Calculated properties

Task: estimate the r2SCAN meta-GGA result for hexagonal Si₂Y.
Answer: enthalpy of formation -0.5 eV atom⁻¹

Q: What does HSE06 with independent particles, at long wavelengths give for Ag₂CdS₂Se₂Si [No. 5]?
A: The static birefringence Δn (HSE06, IPA) is 0.055 and the long-wavelength refractive index (HSE06-IPA) is 2.42.

Q: What does r2SCAN+U with independent particles and r2SCAN+U's gap, at long wavelengths give for VO (vanadium oxide) [No. 59]?
A: The zero-frequency birefringence at the independent-particle level is 0.116 and the static refractive index in the independent-particle approximation is 2.41.

Task: estimate the r2SCAN meta-GGA result for the (010) brownmillerite GaO₅ScSr₂ surface.
Answer: surface energy γ 1.3 J/m2

Q: What does an optimally tuned hybrid (PBE-based) give for MgAl₂O₄ (magnesium aluminum oxide) [No. 160]?
A: The theoretical energy difference ΔE_g between the smallest direct and fundamental band gaps using the optimally tuned (OT) hybrid is 0.00 eV, the tuned short-range Hartree–Fock exchange fraction is 36.2 % and the spread of the WF selected for tuning is 0.81 Å².

Task: estimate the HSE06 hybrid DFT result for O₄PdSe [No. 15].
Answer: enthalpy of formation -0.5 eV atom⁻¹

Task: estimate the r2SCAN meta-GGA result for Pr₆MoO₁₂ (praseodymium molybdenum oxide) [No. 148].
Answer: κ_L along the highest-κ direction at 300 K (r2SCAN, BTE) 3.64 W m⁻¹ K⁻¹

Task: estimate the r2SCAN meta-GGA result for the (011) surface of ThRhCd2 [Cmcm].
Answer: workfunction 3.5 eV